With HSE06-D3(BJ)//r2SCAN+rVV10, we obtain for tetrakis(dimethylamido)hafnium adsorbed on a full inhibitor layer of butanethiol (bound by BuSH + OH* → C4H9S* + H2O; 5.2 per nm²), less one molecule per cell, on amorphous InGaZnO4 with 6.9 OH per nm² (1.16 nm² cell) (remark: not checked against measurements; one patch of a glass that a learned potential made; the slab has a lower form) an E_ads of the molecule (negative = bound) of -0.63 eV.